Relaxed structures from a DFT study of randomly placed F atoms on Ir sites in Ir (Fm-3m); 5.8 per 100 lattice sites

They can include metastable forms, forms that only their symmetry keeps from distorting, and reference structures, such as a clean host or a free molecule. Many lattices were held, and may come from another functional. Learned potentials proposed many of the starting structures, and made any amorphous part.

A periodic cell (12 F and 196 Ir atoms), relaxed in PBEsol with the lattice free:
208
Lattice="3.8242 -9.561 9.5716 3.8335 -7.6467 -11.4873 13.4026 5.7374 -0.0065" pbc="T T T"
Ir 17.222 -1.915 -11.473
Ir 5.748 -7.656 -9.553
Ir 7.65 -5.741 -9.554
Ir 11.484 -5.743 -9.559
Ir 9.665 -3.922 -9.561
Ir 13.401 -3.846 -9.519
Ir 17.23 -3.817 -9.545
Ir 15.319 -1.896 -9.535
Ir 11.492 -7.687 -7.659
Ir 7.631 -7.64 -7.674
Ir 9.514 -5.658 -7.662
Ir 13.387 -5.749 -7.653
Ir 17.234 -5.747 -7.651
Ir 13.365 -1.916 -7.662
Ir 5.751 -9.567 -7.622
Ir 9.518 -9.529 -7.605
Ir 3.813 -7.66 -7.631
Ir 5.742 -5.758 -7.618
Ir 11.46 -3.82 -7.648
Ir 15.33 -3.823 -7.637
Ir 15.313 -0.006 -7.631
F 9.389 -7.255 -5.959
Ir 17.233 -7.651 -5.754
Ir 5.736 -7.63 -5.766
Ir 7.617 -5.642 -5.763
Ir 11.445 -1.919 -5.77
Ir 5.745 -11.503 -5.743
Ir 9.562 -11.46 -5.715
Ir 7.678 -9.551 -5.725
Ir 11.362 -9.479 -5.667
Ir 13.384 -7.684 -5.744
Ir 3.799 -5.749 -5.695
Ir 11.504 -5.746 -5.724
Ir 15.318 -5.738 -5.724
Ir 5.75 -3.845 -5.721
Ir 9.565 -3.849 -5.732
Ir 13.387 -3.838 -5.748
Ir 17.229 -3.839 -5.734
Ir 15.305 -1.92 -5.709
Ir 13.418 -0.017 -5.731
Ir 15.317 1.891 -5.741
Ir 7.646 -1.901 -5.646
F 6.041 -9.348 -4.097
Ir 13.406 -9.585 -3.863
Ir 17.238 -9.566 -3.851
Ir 7.655 -3.865 -3.851
Ir 9.596 -1.911 -3.864
Ir 13.37 1.945 -3.851
Ir 9.56 -13.392 -3.82
Ir 7.656 -11.492 -3.803
Ir 11.474 -11.47 -3.778
Ir 15.277 -11.488 -3.843
Ir 9.544 -9.547 -3.811
Ir 11.496 -7.676 -3.83
Ir 15.323 -7.66 -3.811
Ir 3.784 -7.617 -3.799
Ir 7.676 -7.64 -3.807
Ir 19.128 -7.635 -3.809
Ir 5.71 -5.78 -3.813
Ir 9.57 -5.749 -3.797
Ir 13.402 -5.749 -3.83
Ir 17.259 -5.724 -3.825
Ir 3.849 -3.823 -3.834
Ir 11.474 -3.838 -3.84
Ir 15.354 -3.819 -3.807
Ir 5.717 -1.899 -3.819
Ir 13.397 -1.942 -3.845
Ir 7.655 -0.01 -3.804
Ir 11.514 -0.009 -3.815
F 15.056 0.283 -3.327
F 17.569 -11.873 -2.093
F 7.679 -2.25 -2.132
Ir 13.499 -11.444 -1.975
Ir 17.263 -7.691 -1.952
Ir 15.309 -5.714 -1.953
Ir 9.547 -15.322 -1.903
Ir 7.668 -13.398 -1.886
Ir 11.455 -13.444 -1.931
Ir 15.321 -13.409 -1.911
Ir 5.765 -11.463 -1.924
Ir 9.557 -11.483 -1.899
Ir 11.495 -9.561 -1.912
Ir 15.385 -9.602 -1.937
Ir 19.153 -9.568 -1.913
Ir 7.682 -9.549 -1.872
Ir 5.746 -7.652 -1.886
Ir 9.584 -7.656 -1.913
Ir 13.415 -7.677 -1.902
Ir 11.507 -5.765 -1.905
Ir 3.904 -5.742 -1.89
Ir 7.657 -5.722 -1.89
Ir 9.612 -3.873 -1.902
Ir 2.008 -3.751 -1.904
Ir 5.735 -3.835 -1.888
Ir 13.378 -3.838 -1.915
Ir 17.267 -3.831 -1.93
Ir 15.326 -1.976 -1.911
Ir 3.878 -1.882 -1.894
Ir 11.447 -1.934 -1.91
Ir 13.326 -0.081 -1.919
Ir 5.75 0.004 -1.899
Ir 9.568 -0.019 -1.902
Ir 11.492 1.906 -1.908
Ir 13.395 3.81 -1.912
F 11.975 -11.897 -0.451
F 14.971 0.357 -0.409
F 15.725 -7.415 -0.193
Ir 13.559 -9.48 -0.06
Ir 7.642 -15.303 0.024
Ir 9.538 -13.451 -0.018
Ir 7.68 -11.466 0.005
Ir 15.33 -11.471 -0.017
Ir 5.714 -9.595 0.004
Ir 9.601 -9.595 0.011
Ir 17.233 -9.618 -0.031
Ir 7.667 -7.655 0.026
Ir 11.526 -7.706 0.007
Ir 19.12 -7.655 0.009
Ir 3.812 -7.637 -0.006
Ir 13.41 -5.769 0.006
Ir 5.735 -5.744 0.035
Ir 9.593 -5.744 0.02
Ir 17.256 -5.721 0.005
Ir 3.855 -3.823 0.038
Ir 11.507 -3.839 0.008
Ir 15.316 -3.829 -0.001
Ir 1.911 -1.951 -0.001
Ir 5.752 -1.918 0.009
Ir 9.586 -1.94 -0.005
Ir 13.403 -1.934 0.014
Ir 3.832 0.004 0.015
Ir 7.662 -0.047 -0.007
Ir 11.519 -0.015 -0.001
Ir 5.755 1.891 0.005
Ir 9.573 1.909 0.022
Ir 13.341 1.968 0.037
Ir 11.514 3.789 0.023
Ir 7.667 -3.847 0.056
F 11.022 -12.761 1.374
F 12.824 -10.946 1.406
Ir 7.669 -13.394 1.933
Ir 5.758 -11.485 1.942
Ir 7.689 -9.573 1.923
Ir 15.328 -9.562 1.897
Ir 13.439 -7.689 1.899
Ir 17.241 -7.664 1.94
Ir 5.75 -7.643 1.926
Ir 9.6 -7.646 1.942
Ir 11.512 -5.766 1.922
Ir 3.809 -5.737 1.903
Ir 7.659 -5.704 1.943
Ir 15.315 -5.73 1.933
Ir 1.919 -3.832 1.943
Ir 9.594 -3.841 1.921
Ir 13.422 -3.839 1.904
Ir 17.235 -3.817 1.918
Ir 3.825 -1.924 1.919
Ir 7.654 -1.902 1.859
Ir 11.501 -1.929 1.915
Ir 15.318 -1.884 1.899
Ir 9.569 -0.007 1.904
Ir 13.407 -0.01 1.933
Ir 11.478 1.902 1.945
Ir 9.557 -11.436 2.006
Ir 11.424 -9.553 1.989
Ir 5.76 -3.813 1.95
Ir 5.74 -0.008 1.953
Ir 7.657 -11.486 3.846
Ir 5.729 -9.551 3.847
Ir 11.511 -7.662 3.846
Ir 15.317 -7.674 3.801
Ir 3.843 -7.642 3.827
Ir 7.648 -7.62 3.824
Ir 9.63 -5.763 3.79
Ir 5.765 -5.706 3.834
Ir 13.41 -5.742 3.826
Ir 17.243 -5.739 3.816
Ir 3.852 -3.837 3.838
Ir 11.503 -3.829 3.821
Ir 15.33 -3.818 3.819
Ir 9.617 -1.892 3.771
Ir 13.39 -1.923 3.828
Ir 11.466 -0.02 3.839
Ir 15.322 -0.005 3.809
Ir 13.405 -9.551 3.862
Ir 9.561 -9.543 3.868
F 7.95 -3.146 4.166
F 9.186 -4.428 5.379
Ir 5.762 -7.63 5.743
Ir 15.328 -5.747 5.73
Ir 11.457 -1.946 5.742
Ir 15.32 -1.922 5.725
Ir 5.757 -11.504 5.762
Ir 7.652 -9.546 5.758
Ir 9.571 -7.626 5.753
Ir 13.41 -7.645 5.767
Ir 3.823 -5.738 5.754
Ir 7.593 -5.749 5.795
Ir 11.513 -5.747 5.753
Ir 13.382 -3.831 5.766
Ir 17.23 -3.833 5.755
Ir 13.378 -5.776 7.632
Ir 15.343 -3.811 7.613
Ir 5.73 -9.568 7.672
Ir 3.82 -7.651 7.656
Ir 11.488 -7.702 7.669
Ir 7.638 -7.638 7.69
Ir 9.585 -5.765 7.695

A periodic cell (12 F and 196 Ir atoms), relaxed in PBEsol with the lattice free:
208
Lattice="3.8362 -7.66 -11.4822 -11.4979 3.8294 -7.651 7.6565 11.4716 -3.8205" pbc="T T T"
Ir -1.858 3.794 -21.073
Ir 0.008 5.741 -21.052
F -3.621 4.243 -19.529
Ir -1.825 1.902 -19.177
Ir -5.686 -1.955 -19.108
Ir -3.805 0.065 -19.125
Ir 0.009 3.843 -19.135
Ir 1.912 5.743 -19.136
Ir -1.863 5.778 -19.119
Ir -0.003 7.619 -19.148
F -2.506 3.362 -17.798
F -0.215 9.877 -17.632
Ir -5.725 0.037 -17.264
Ir 3.806 1.929 -17.264
Ir 5.679 3.85 -17.275
Ir -5.735 -3.803 -17.242
Ir -7.657 -1.921 -17.22
Ir -3.811 -1.905 -17.21
Ir -1.898 0.035 -17.204
Ir -3.885 1.923 -17.159
Ir 0.013 1.92 -17.205
Ir 1.893 3.819 -17.21
Ir -0.024 5.742 -17.218
Ir 3.835 5.718 -17.217
Ir -3.835 5.766 -17.189
Ir -1.918 7.632 -17.195
Ir 1.894 7.661 -17.221
Ir -7.647 0.045 -15.351
F 5.454 1.355 -15.445
Ir -1.887 -5.714 -15.311
Ir -3.805 -3.826 -15.306
Ir -5.722 -1.922 -15.324
Ir -1.919 -1.914 -15.303
Ir 1.931 -1.86 -15.3
Ir 3.769 -0.063 -15.257
Ir -3.817 -0.006 -15.302
Ir -0.013 -0.012 -15.307
Ir -5.732 1.905 -15.282
Ir -1.912 1.927 -15.285
Ir 1.926 1.924 -15.298
Ir -3.845 3.837 -15.302
Ir -0.025 3.823 -15.326
Ir 3.832 3.815 -15.293
Ir 7.738 3.802 -15.256
Ir -5.739 5.747 -15.295
Ir -1.913 5.712 -15.325
Ir 1.905 5.739 -15.312
Ir 5.749 5.716 -15.296
Ir -3.837 7.647 -15.298
Ir 3.828 7.643 -15.305
Ir -0.001 7.656 -15.318
Ir 1.902 9.55 -15.321
Ir -1.914 9.565 -15.297
F 0.405 -3.527 -15.128
Ir 7.624 1.917 -13.473
Ir 0.025 -5.783 -13.387
Ir 1.929 -3.861 -13.373
Ir -1.911 -3.843 -13.4
Ir -3.871 -1.919 -13.395
Ir -0.034 -1.882 -13.35
Ir 3.831 -1.917 -13.364
Ir -5.74 0.004 -13.376
Ir -1.918 -0.004 -13.386
Ir 1.917 0.006 -13.352
Ir 5.713 -0.009 -13.382
Ir -3.833 1.91 -13.379
Ir 0.008 1.91 -13.39
Ir -5.775 3.829 -13.381
Ir -1.938 3.832 -13.418
Ir 1.91 3.814 -13.392
Ir 5.733 3.796 -13.413
Ir 9.596 3.819 -13.396
Ir -3.839 5.748 -13.383
Ir -0.001 5.741 -13.402
Ir 3.825 5.725 -13.387
Ir 7.667 5.709 -13.4
Ir -5.72 7.639 -13.363
Ir 1.915 7.648 -13.4
Ir 5.727 7.642 -13.387
Ir -1.918 7.652 -13.396
Ir -3.866 9.564 -13.394
Ir -0.001 9.588 -13.419
Ir -1.941 11.481 -13.389
Ir -7.619 1.842 -13.329
Ir 3.826 1.878 -13.337
F 5.371 -4.19 -12.789
Ir 1.948 -5.736 -11.491
Ir -0.01 -3.834 -11.508
Ir 3.752 -3.762 -11.462
Ir -1.928 -1.915 -11.483
Ir 1.873 -1.929 -11.482
Ir 5.823 -1.855 -11.525
Ir -7.662 -0.026 -11.488
Ir -3.814 -0.01 -11.471
Ir 0.022 -0.004 -11.477
Ir -5.733 1.915 -11.466
Ir -1.921 1.928 -11.474
Ir 1.932 1.899 -11.469
Ir 5.714 1.927 -11.485
Ir -7.641 3.791 -11.452
Ir -3.828 3.834 -11.47
Ir -0.001 3.831 -11.484
Ir 3.824 3.803 -11.482
Ir 7.653 3.759 -11.489
Ir -5.742 5.738 -11.46
Ir -1.894 5.728 -11.474
Ir 1.928 5.719 -11.467
Ir 5.754 5.729 -11.485
Ir 9.509 5.698 -11.502
Ir -0.005 7.646 -11.482
Ir 3.827 7.638 -11.468
Ir 7.643 7.643 -11.468
Ir -3.833 7.66 -11.469
Ir -5.759 9.572 -11.496
Ir -1.916 9.555 -11.491
Ir 1.912 9.552 -11.472
Ir -3.848 11.49 -11.459
Ir -1.932 13.401 -11.474
Ir -9.543 1.937 -11.438
Ir -0.023 11.446 -11.445
F 3.871 -0.354 -11.083
Ir 1.913 -3.821 -9.559
Ir -3.845 -1.895 -9.55
Ir -0.016 -1.919 -9.564
Ir -5.715 -0.027 -9.581
Ir -1.916 0.01 -9.555
Ir -3.861 1.925 -9.559
Ir 0.001 1.91 -9.574
Ir -9.528 3.787 -9.562
Ir -5.746 3.836 -9.55
Ir -1.917 3.827 -9.557
Ir 5.755 3.823 -9.565
Ir -7.65 5.721 -9.57
Ir -3.837 5.739 -9.558
Ir 0.009 5.74 -9.558
Ir -1.926 7.635 -9.566
Ir 5.736 7.639 -9.555
Ir -5.767 7.668 -9.554
Ir 1.908 7.654 -9.558
Ir -3.808 9.552 -9.561
Ir 0.001 9.582 -9.584
Ir -1.915 11.478 -9.564
Ir 1.917 11.475 -9.556
Ir -0.005 13.393 -9.58
Ir 3.835 -1.94 -9.506
Ir 1.873 0.016 -9.5
Ir 5.788 0.035 -9.529
Ir 3.833 1.968 -9.525
Ir 1.895 3.83 -9.538
Ir 3.84 5.747 -9.522
Ir 7.679 5.73 -9.548
Ir 3.826 9.551 -9.523
F -7.381 1.639 -9.242
Ir 1.869 -1.954 -7.667
Ir 3.877 0.021 -7.703
Ir 3.829 3.801 -7.651
Ir -0.008 7.661 -7.659
Ir -1.913 9.573 -7.652
Ir -0.012 11.498 -7.663
Ir 3.83 11.49 -7.658
Ir -1.913 -1.918 -7.647
Ir -3.822 -0.011 -7.627
Ir -0.015 0.011 -7.649
Ir -5.708 1.932 -7.603
Ir -1.917 1.915 -7.644
Ir 1.902 1.934 -7.643
Ir -7.651 3.849 -7.644
Ir -3.828 3.828 -7.615
Ir -0.005 3.822 -7.642
Ir -1.921 5.748 -7.647
Ir -5.758 5.763 -7.627
Ir 1.871 5.779 -7.642
Ir 5.762 5.761 -7.649
Ir -3.823 7.652 -7.642
Ir 3.834 7.683 -7.621
Ir 7.649 7.656 -7.641
Ir 1.905 9.543 -7.636
Ir 5.704 9.559 -7.603
F 2.277 -0.232 -6.091
F 3.75 5.316 -6.01
Ir -1.899 3.826 -5.772
Ir -3.838 5.759 -5.755
Ir 5.788 11.502 -5.759
Ir 1.887 -3.777 -5.705
Ir 0.008 -1.913 -5.713
Ir -1.876 -0.004 -5.735
Ir -3.845 1.928 -5.724
Ir 0.023 1.902 -5.704
Ir 3.833 1.951 -5.683
Ir -5.724 3.843 -5.703
Ir 1.87 3.768 -5.661
Ir 0.023 5.736 -5.713
Ir 1.971 7.584 -5.749
Ir -1.9 7.663 -5.734
Ir 5.724 7.67 -5.723
Ir 7.661 9.583 -5.741
F 3.236 10.046 -5.15
Ir 0.019 -0.027 -3.857
Ir 1.988 1.773 -3.893
Ir -1.949 1.891 -3.832
Ir -0.1 3.887 -3.821
Ir 1.921 5.712 -3.773
Ir 3.85 7.575 -3.813
Ir 5.758 9.553 -3.826
Ir 3.774 3.83 -3.748
F 0.326 2.213 -2.591
Ir 3.814 5.718 -1.913
Ir 0.011 0.045 -0.034

A periodic cell (12 F and 196 Ir atoms), relaxed in PBEsol with the lattice free:
208
Lattice="0.005 11.4758 -7.6643 0.0129 -7.6414 -11.4825 -15.3157 0.0034 0.015" pbc="T T T"
Ir -15.295 3.79 -19.086
Ir -3.85 3.804 -19.102
Ir -15.291 1.91 -17.218
Ir -11.492 1.921 -17.211
Ir -7.643 1.933 -17.231
Ir -3.806 1.922 -17.231
Ir -13.379 3.829 -17.209
Ir -9.548 3.809 -17.198
Ir -1.907 3.815 -17.223
Ir -5.724 3.856 -17.191
Ir -7.57 0.009 -15.37
Ir -13.354 -1.875 -15.306
Ir -5.741 -1.897 -15.301
Ir -3.82 -0.024 -15.322
Ir 0.013 0.003 -15.328
Ir -11.52 0.085 -15.3
Ir -9.577 1.914 -15.327
Ir -5.744 1.912 -15.324
Ir -1.875 1.907 -15.32
Ir -11.448 3.841 -15.275
Ir -7.624 3.847 -15.287
Ir -3.809 3.812 -15.323
Ir -0.022 3.858 -15.337
Ir -13.381 5.71 -15.314
Ir -9.531 5.74 -15.338
Ir -1.906 5.737 -15.347
F -5.483 6.072 -15.023
F -9.144 -1.309 -14.889
F -13.644 2.222 -14.928
F -7.923 -2.614 -13.669
Ir -13.384 -3.803 -13.382
Ir -5.689 -3.846 -13.392
Ir -1.934 -3.812 -13.43
Ir -11.481 -1.917 -13.381
Ir -3.827 -1.902 -13.386
Ir 0.014 -1.902 -13.416
Ir -13.379 -0.005 -13.384
Ir -5.76 -0.025 -13.393
Ir -1.905 -0.01 -13.412
Ir -7.653 1.905 -13.383
Ir -3.817 1.9 -13.42
Ir -0.007 1.89 -13.37
Ir -9.518 3.829 -13.395
Ir -5.744 3.81 -13.41
Ir -1.905 3.817 -13.405
Ir -15.295 5.741 -13.403
Ir -7.65 5.734 -13.408
Ir -3.78 5.71 -13.394
Ir -11.457 5.761 -13.41
Ir -9.62 -3.911 -13.259
Ir -9.634 0.028 -13.349
Ir -11.463 1.969 -13.348
Ir -13.295 3.862 -13.306
F -1.426 -6.268 -11.999
Ir -5.674 5.747 -11.577
Ir -13.402 -5.73 -11.472
Ir -3.779 -3.852 -11.514
Ir -11.482 -3.822 -11.462
Ir -0.011 -3.811 -11.492
Ir -13.378 -1.893 -11.459
Ir -9.585 -1.939 -11.462
Ir -5.766 -1.933 -11.499
Ir -1.911 -1.92 -11.488
Ir -15.294 -0.013 -11.475
Ir -11.484 0.029 -11.47
Ir -7.661 -0.027 -11.52
Ir -3.838 -0.022 -11.5
Ir -13.379 1.934 -11.487
Ir -9.545 1.887 -11.507
Ir -5.729 1.882 -11.547
Ir -1.881 1.914 -11.509
Ir -15.275 3.836 -11.479
Ir -3.837 3.804 -11.488
Ir -13.394 5.729 -11.49
Ir -1.921 5.727 -11.502
Ir -9.543 5.769 -11.515
Ir -15.3 7.649 -11.48
Ir -11.479 7.633 -11.483
Ir -7.677 7.618 -11.5
Ir -3.84 7.629 -11.498
Ir -5.727 -5.733 -11.438
Ir -7.664 -3.887 -11.444
F -9.753 -6.081 -11.212
F -11.176 4.042 -11.175
F -7.082 4.316 -10.939
Ir -3.763 -5.744 -9.635
Ir 0.005 -5.723 -9.571
Ir -13.421 -3.821 -9.578
Ir -9.561 -3.831 -9.581
Ir -5.711 -3.83 -9.586
Ir -1.893 -3.85 -9.617
Ir -15.304 -1.9 -9.564
Ir -7.644 -1.935 -9.565
Ir -3.823 -1.915 -9.58
Ir -13.397 0.014 -9.551
Ir -9.574 0.006 -9.566
Ir -5.738 0.032 -9.598
Ir -1.898 0.005 -9.58
Ir -7.727 1.816 -9.571
Ir -15.297 1.911 -9.558
Ir -3.776 1.877 -9.607
Ir -1.925 3.823 -9.587
Ir -3.852 5.714 -9.576
Ir 0.006 5.746 -9.574
Ir -5.733 7.631 -9.574
Ir -13.411 7.661 -9.56
Ir -9.569 7.671 -9.57
Ir -1.91 7.673 -9.588
Ir -3.832 9.526 -9.577
Ir -11.486 9.563 -9.575
Ir -7.653 9.568 -9.603
Ir -0.038 9.58 -9.582
Ir -11.511 -5.723 -9.524
Ir -7.586 -5.716 -9.512
Ir -11.477 -1.914 -9.535
Ir -11.488 1.902 -9.543
Ir -13.415 3.834 -9.537
Ir -9.555 3.805 -9.54
Ir -11.493 5.792 -9.532
Ir -7.718 5.774 -9.524
F -5.89 3.295 -9.34
Ir -3.78 -3.815 -7.693
Ir 0.007 -3.832 -7.656
Ir -13.393 -1.92 -7.652
Ir -9.595 -1.936 -7.675
Ir -5.702 -1.95 -7.693
Ir -1.923 -1.936 -7.676
Ir -7.645 -0.001 -7.669
Ir -3.811 -0.007 -7.674
Ir 0.003 -0.014 -7.655
Ir -1.905 1.906 -7.666
Ir -11.48 3.838 -7.658
Ir -7.715 3.842 -7.667
Ir 0.007 3.832 -7.667
Ir -5.741 5.724 -7.688
Ir -1.912 5.731 -7.664
Ir -3.833 7.638 -7.656
Ir -11.486 7.652 -7.653
Ir -7.645 7.652 -7.674
Ir 0.003 7.665 -7.672
Ir -9.569 9.605 -7.653
Ir -5.744 9.576 -7.666
Ir -1.923 9.583 -7.679
Ir -11.475 -3.826 -7.644
Ir -7.652 -3.821 -7.639
Ir -11.485 0.002 -7.636
Ir -13.394 1.925 -7.642
Ir -9.574 1.909 -7.637
Ir -5.727 1.867 -7.639
Ir -3.8 3.825 -7.64
Ir -13.393 5.753 -7.625
Ir -9.582 5.752 -7.612
Ir -13.397 9.61 -7.633
F -7.688 -1.545 -6.063
Ir -3.821 1.903 -5.759
Ir -5.786 3.808 -5.849
Ir -1.905 3.809 -5.762
Ir -7.643 5.745 -5.751
Ir -3.808 5.764 -5.798
Ir -1.902 7.649 -5.753
Ir -9.577 7.674 -5.772
Ir -5.735 7.651 -5.764
Ir -13.4 -3.817 -5.729
Ir -9.556 -3.8 -5.73
Ir -5.797 -3.771 -5.737
Ir -1.913 -3.821 -5.747
Ir -11.467 -1.907 -5.733
Ir -3.843 -1.93 -5.735
Ir 0.007 -1.913 -5.743
Ir -13.398 0.002 -5.733
Ir -9.605 0.023 -5.713
Ir -5.674 0.042 -5.747
Ir -1.9 -0.014 -5.733
Ir -15.306 1.912 -5.732
Ir -11.477 1.918 -5.718
Ir -7.659 1.892 -5.71
Ir -13.369 3.83 -5.735
Ir -9.562 3.854 -5.709
Ir -15.3 5.756 -5.741
Ir -11.449 5.777 -5.684
Ir -13.398 7.682 -5.714
F -4.121 4.14 -4.065
Ir -5.765 -1.946 -3.863
Ir -3.854 0.008 -3.869
Ir -1.935 1.997 -3.871
Ir -7.565 3.796 -3.896
Ir -0.021 3.84 -3.858
Ir -13.405 -1.908 -3.813
Ir -9.565 -1.891 -3.82
Ir -1.899 -1.935 -3.838
Ir -11.494 0.01 -3.802
Ir -7.65 0.005 -3.801
Ir -0.002 0.014 -3.824
Ir -13.416 1.922 -3.8
Ir -5.738 1.901 -3.823
Ir -9.571 1.961 -3.789
Ir -11.446 3.868 -3.823
Ir -1.89 5.754 -3.844
F -2.457 0.303 -2.144
Ir -15.306 1.979 -1.958
Ir -3.856 2.003 -1.967
Ir -13.437 -0.001 -1.912
Ir -9.569 -0.004 -1.916
Ir -5.714 -0.018 -1.922
Ir -11.483 1.938 -1.913
Ir -7.66 1.913 -1.896
Ir -11.523 -0.006 -0.01
Ir -7.624 -0.001 0.003
